Calculated properties

Q: What does HSE06 on r2SCAN geometries give for an O atom (bonded to 2 Ga and 1 Zn; 3.57 Å from the defect) at interstitial H (charge +1; as a hydroxyl; nearest metals Zn at 2.3 Å, Zn at 2.5 Å, Ga at 2.5 Å, In at 2.9 Å and Ga at 3.0 Å) in amorphous In-Ga-Zn oxide (In:Ga:Zn = 1:1:2) (remark: such values missed their lab check; a learned potential made the glass)?
A: The C_Q(¹⁷O) is 5.04 MHz.

Q: What does HSE06 on r2SCAN geometries give for LiNbO$_3$ (lithium niobate) (space group R3c) (LiNbO3-type structure, in shear on (0001) along [2-1-10], other stresses relaxed) (remark: the same calculation in r2SCAN missed its lab check)?
A: The theoretical strength in shear τ$_{th}$ (estimated at the strain of the r²SCAN stress peak) is 6.10 GPa.

Q: What does HSE06-D3(BJ)//r2SCAN+rVV10 give for the reaction Ru(tmm)(CO)3 → Ru(tmm)(CO)2* + CO (Ru(tmm)(CO)3 = tricarbonyl(trimethylenemethane)ruthenium) at a full inhibitor layer of bis(dimethylamino)dimethylsilane (bound by SiMe2(NMe2)2 + H* → SiC4H12N* + C2H7N; 2.0 per nm²), less one molecule per cell, on amorphous TiO$_2$ with 4.1 OH/nm² (1.46 nm² cell) (remark: not checked against measurements; one patch of a glass that a learned potential made)?
A: The apparent activation energy relative to the separated reactants is 0.88 eV, the transition-state energy relative to the adsorbed state is 1.76 eV, the TS energy on the inhibited surface relative to that on the uninhibited surface, each at its best site is 0.08 eV, the energy change of reaction from isolated reactants to adsorbed products is 0.53 eV and the reaction energy from the separated reactants to the separated products is 0.54 eV.

Q: What does r2SCAN+rVV10 give for an orthorhombic (Pca2_1) HfO$_2$(001) ferroelectric capacitor with B-terminated TiB$_2$(0001) electrodes at zero bias (8 cation planes thick, AlB2-type TiB2 strained to fit the film, abrupt single-domain model, polarization counted from cubic fluorite, at the interface that the polarization points toward) (remark: not checked against measurements; the film reconstructed here)?
A: The d(outermost film cations–first electrode plane) is 2.17 Å, the vertical buckling in the electrode's terminating layer at the interface is 0.45 Å, the QTAIM charge per unit area on the closer half of the electrode is -1.24 e/nm², the Bader atomic charge averaged over the film's outermost O atoms is -1.37 e and the maximum vertical offset Δz of the film's O from its outermost cations (positive toward the electrode) is 0.75 Å.

Q: What does scalar-relativistic MP2 give for a single gas-phase pair of neutral Ne and Ti atoms (lowest electronic state found, classical scattering by the repulsive part of the potential, by centre-of-mass energy) (remark: not checked against measurements)?
A: The cross section for momentum transfer at an energy of 100 eV is 2.56 Å², the cross section for momentum transfer at an energy of 300 eV is 1.37 Å², the cross section for momentum transfer at an energy of 1000 eV is 0.655 Å² and the cross section for momentum transfer at an energy of 3000 eV is 0.277 Å².

Task: estimate the HSE06 on r2SCAN geometries result for an O atom (bonded to 2 In, 1 Ga and 1 Zn; 3.32 Å from the defect) at an O vacancy holding two H (charge +2; as one H on metal and a hydroxyl; the missing O was bonded to 3 In and 1 Zn; nearest metals In at 2.1 Å, In at 2.1 Å, In at 2.6 Å, Zn at 2.7 Å and In at 3.6 Å) in amorphous 5:1:3 indium-gallium-zinc oxide (remark: such values missed their lab check; a learned potential made the glass; includes a lasting rearrangement of the glass).
Answer: C_Q(¹⁷O) 1.42 MHz

Q: What does rev-vdW-DF2 give for the reaction Ir(EtCp)(cod)* → Ir(cyclo[C(CHCH3)CHCHCHCH])(cod)* + H* on Ir(111) precovered with 7.4 O per nm² (1.61 nm² cell, cod: 1,5-cyclooctadiene) (remark: this method missed its lab check on clean surfaces' barriers; includes a transfer of charge that depends on the cell, and is probably overstated)?
A: The intrinsic activation energy of the surface step, from the adsorbed reactant is 1.29 eV.

Q: What does ωB97M-V//ωB97X-D3(BJ) give for the formation of the GeCl⁺/OH⁻ ion pair in electron collisions with free GeCl(OH) molecules (remark: not checked against measurements)?
A: The E$_{th}$ (thermochemical, 0 K) is 10.04 eV.

Q: What does RPBE on rescaled r2SCAN geometries give for a freestanding 0.49 nm (100) film of PtAl (space group P2$_1$3) (4 atomic layers, both faces Al/Pt-terminated and cut 0.92 Å above the next Al/Pt layer)?
A: The density of states at the Fermi level is 0.388 states/(eV atom).

Task: estimate the r2SCAN-D4//ωB97X-D3(BJ) result for gaseous FeO2 (name: iron dioxide) (remark: the double hybrid and the other functionals disagree; a ground state's spin is unsure).
Answer: vertical IP 10.65 eV

Task: estimate the ωB97M-V//ωB97X-D3(BJ) result for the gas-phase dissociative electron attachment e⁻ + WH3 → WH2 + H⁻ (remark: not checked against measurements).
Answer: E$_{th}$ (thermochemical, 0 K) 2.17 eV

Q: What does LAK ΔSCF on r2SCAN geometries give for an O atom (neighbours Ga at 1.88 Å (which has 3 O), Ga at 1.88 Å (4 O), Zn at 2.08 Å (4 O), Zn at 2.34 Å (4 O); 2.84 Å from the defect) at an O vacancy holding one H (charge +1; as H on metal; the missing O was bonded to 1 In, 1 Ga and 1 Zn; nearest metals Ga at 1.5 Å, Zn at 2.4 Å, In at 3.3 Å, Zn at 3.4 Å and Zn at 3.4 Å) in amorphous InGaZnO4 of low density (5.24 g/cm³) (remark: not checked against measurements; a learned potential made the glass; without the cell's charged background, about 0.2 eV higher per unit of positive charge)?
A: The O 1s core-level binding energy shift relative to the O average in the defect-free film is 0.69 eV.

Q: What does r2SCAN-D4//ωB97X-D3(BJ) give for gaseous SnCl3(NC4H8) (name: trichloro(pyrrolidino)tin) (remark: not checked against measurements; the ion is at best metastable)?
A: The adiabatic ionization energy is 7.75 eV.

Task: estimate the scalar-relativistic MP2 result for a single gas-phase pair of neutral K and Os atoms (lowest electronic state found, head-on collision, by centre-of-mass energy) (remark: not checked against measurements; lacks spin-orbit coupling, which matters here).
Answer: internuclear separation at closest approach for E = 1 eV 2.063 Å, internuclear separation at closest approach for E = 3 eV 1.832 Å, internuclear separation at closest approach for E = 10 eV 1.571 Å, internuclear separation at closest approach for E = 30 eV 1.340 Å and internuclear separation at closest approach for E = 100 eV 1.070 Å

Task: estimate the rev-vdW-DF2//r2SCAN+rVV10 result for HfI4 adsorbed on a full inhibitor layer of trimethoxy(propyl)silane (bound by Si(nPr)(OMe)3 → SiC5H13O2* + CH2O* + ½ H2; 2.0 per nm²), less one molecule per cell, on clean (110) surface of tungsten (1.48 nm² cell) (remark: not checked against measurements; its electronic state is in doubt; the reference layer relaxed to a lower form).
Answer: molecular adsorption energy (negative if bound) -4.09 eV

Task: estimate the r2SCAN meta-GGA result for an O atom (bonded to 2 In and 2 Zn; 3.54 Å from the defect) at interstitial H (charge -1; as a hydroxyl; nearest metals Zn at 2.6 Å, In at 2.6 Å, In at 2.7 Å, Ga at 3.0 Å and Ga at 3.1 Å) in amorphous In-Ga-Zn oxide (In:Ga:Zn = 1:3:2) (remark: such values missed their lab check; a learned potential made the glass; metals trap two of the electrons, and in HSE06 such forms are almost never as stable as charge +1).
Answer: C_Q(¹⁷O) 2.75 MHz and asymmetry η$_Q$ of the quadrupole coupling tensor 0.49

Task: estimate the HISS result for the C$_\text{i}$ defect in alpha-alumina (net spin 0 μB at charge +2 and 1 μB at charge +1, in a metastable form at charge +2) (remark: the same atoms are lower as another defect; one charge is never the lowest (negative U); such values missed their lab check).
Answer: vertical optical transition energy for electron ionization at q = +1 6.81 eV and vertical emission energy for radiative hole capture at charge state +1 2.63 eV

Q: What does rev-vdW-DF2 give for an ordered monolayer of the amine C8H19N (R-NH2 → RNH2*, R = octyl) on pristine TiN(100) (4.48 molecules per nm², 2 per cell) (remark: this kind of calculation missed its lab check; such changes were mostly too negative)?
A: The coating-induced work function change is -1.55 eV.

Q: What does r2SCAN with semicore states give for an In atom (bonded to 6 O at 2.11 to 2.24 Å) in amorphous In-Ga-O with In:Ga = 1:1 (defect-free, quenched sample 2) (remark: such values missed their lab check, which had only other elements; a learned potential made the glass)?
A: The ¹¹⁵In nuclear quadrupole coupling constant (C_Q) is -110 MHz.

Task: estimate the r2SCAN+rVV10 result for the band of the Si-H stretch of SiH bonded to Ge and two Si (one mode per cell) at the reacting site before the step SiH2Cl2(g) → SiH2Cl* + Cl* (at two bonded surface atoms (bare Ge and bare Ge)) on Si(110) slab with H atoms on the remaining surface sites (1.3 nm² cell) (remark: not checked against measurements; this method's intensities are noisy on Si and Ge, and weak ones by twofold or more).
Answer: IR band intensity per simulation cell (electric field along the surface normal) 4.8 km/mol

Q: What does r2SCAN meta-GGA give for the Y$_\text{Si}$ defect in 4H-silicon carbide (space group P6$_3$mc) (4H polytype, charge -1, on the Si site with 4 C at 1.88 to 1.89 Å, atom: Si with 4 C at 1.81 to 1.93 Å, 3.1 Å from the defect)?
A: The Si Bader charge q (ground state) is 2.74 e and the shift in the QTAIM atomic charge of Si from its value in the defect-free crystal is 0.01 e.

Task: estimate the r2SCAN-D4//ωB97X-D3(BJ) result for the dissociative attachment of a free electron to WOF$_2$ (gas phase, products WF$_2$⁻ and O) (remark: not checked against measurements; a ground state's spin is unsure).
Answer: E$_{th}$ (thermochemical, 0 K) 6.84 eV

Task: estimate the RPBE + harmonic transition-state theory on rescaled rev-vdW-DF2 geometries and vibrations result for near-surface diffusion of atomic N into the Cu(100) slab (1.7 N atoms/nm², from its most stable site up to 2.15 Å deep to that 2.15 to 4.3 Å deep).
Answer: log₁₀(k/s⁻¹) at 200 °C 8.1, log₁₀(k/s⁻¹) at 300 °C 9.0 and log₁₀(k/s⁻¹) at 400 °C 9.6

Q: What does r2SCAN meta-GGA give for an O atom (bonded to 1 Ga and 2 Zn; 3.12 Å from the defect) at an O vacancy holding two H (charge 0; as two H on metals; the missing O was bonded to 2 Ga and 1 Zn; nearest metals Ga at 1.8 Å, Zn at 1.9 Å, Ga at 2.2 Å, Zn at 3.2 Å and Ga at 3.2 Å) in amorphous Ga-Zn oxide (Ga:Zn = 1:1) (remark: not checked against measurements; a learned potential made the glass; with the core hole its sign may differ)?
A: The initial-state O 1s binding energy relative to the average for oxygen in the defect-free film is -0.51 eV and the initial-state chemical shift of the O 1s XPS binding energy from the same atom's defect-free value is -0.23 eV.

Q: What does LAK + a wind-force scattering model give for the migration of a lattice Li atom into a neighboring V_Li site in LiAl (lithium aluminide) (space group Fd$\bar{3}$m) (2.75 Å jump with fractional vector -0.25, 0.25, 0.25) (remark: the same calculation in r2SCAN missed its lab check; may be far off, as the crystal has few carriers; the calculated sign isn't robust)?
A: The electromigration wind-force coefficient K, Z*$_{wind}$ × ρ, with j parallel to the jump vector (negative = force in the direction of electron flow) is -23 uOhm cm.

Q: What does HSE06+rVV10 on r2SCAN+rVV10 geometries give for single Na adatom on a free-standing h-BN monolayer containing a single N vacancy (remark: not checked against measurements)?
A: The out-of-plane diffusion barrier across the sheet from the top side, from the landing site is 4.75 eV and the E$_b$(bottom→top) through the sheet, referenced to the landing site is 4.75 eV.

Task: estimate the RPBE//rev-vdW-DF2 result for Si$_2$H$_6$(ads) → SiH$_3$SiH$_2$(ads) + H(ads) on NiSi(111) with mixed Ni/Si termination (remark: no saddle was found on the path; the top lies below the separated reactants or products).
Answer: energy of the highest point on the proposed path relative to the gas-phase reactant 0.28 eV

Q: What does DFT (PBEsol) give for S at the Cu/TiN coincidence phase boundary with (111) planes facing each other and Ti-terminated TiN (one solute atom per 0.66 nm², matched at 4:3 surface cells, rotated by 30°, TiN strained by -2.4% and -2.4%) (remark: not checked against measurements; an idealized interface, with no sites tried inside the TiN)?
A: The solute segregation energy to the lowest-energy site from a substitutional site in bulk Cu (negative if bound) is -1.09 eV.

Q: What does r2SCAN meta-GGA give for the Si_Ni substitutional defect at the NiAl(110)/Ru(0001) coincidence-lattice interface (substituting on the most compressed Ni site, one solute atom per 0.93 nm², matched at 8:15 surface cells, rotated by 30°, Ru strained by -0.2% and -2.2%) (remark: not checked against measurements; an idealized interface, with no sites tried inside the Ru)?
A: The impurity segregation energy with respect to a substitutional lattice site in bulk NiAl (negative if bound) is -0.14 eV.

Task: estimate the rev-vdW-DF2//r2SCAN+rVV10 result for the reaction Ru(tmm)(CO)3 → C7H5O3Ru* + H* (by C-H scission; Ru(tmm)(CO)3 = tricarbonyl(trimethylenemethane)ruthenium) at a full inhibitor layer of butylphosphonic acid (bound by BuPO3H2 → PC4H10O3* + ½ H2; 5.7 per nm²), less one molecule per cell, on clean (0001) surface of ruthenium (1.57 nm² cell) (remark: not checked against measurements; the reference layer relaxed to a lower form).
Answer: energy change of reaction from isolated reactants to adsorbed products 1.23 eV

Q: What does r2SCAN on r2SCAN+rVV10 geometries give for a C atom (in C2H6ClSi; bonded to 3 H and Si; one of 2 alike) of the adsorbed product of the step N-H* + SiMe3Cl → N-SiMe2Cl* + CH4 on β-Si3N4(0001) with 6.0 NH2 and 6.0 NH per nm² (coverage 0.67 per nm²) (remark: the product may have lower forms)?
A: The ground-state QTAIM charge of C is -0.76 e, the final-state Bader charge of C, including the core-hole charge is -1.40 e and the adsorbate's uptake of Bader electrons in response to core ionisation (overstates the charge transfer) is 0.11.

Task: estimate the r2SCAN+rVV10 result for a free-standing (110) film of 8 cation layers cut from polar orthorhombic (Pca21) Hf0.5Zr0.5O2 (polar axis c, Hf and Zr in alternate planes, 2×1 cell, bare) (remark: not checked against measurements).
Answer: mean cation–O bond length for 2-coordinate O at the surface 2.00 Å, mean QTAIM charge of surface O with 2 nearest-neighbour cations -1.26 e, mean cation–O bond length for 3-coordinate O at the surface 2.11 Å and mean QTAIM charge of surface O with 3 nearest-neighbour cations -1.31 e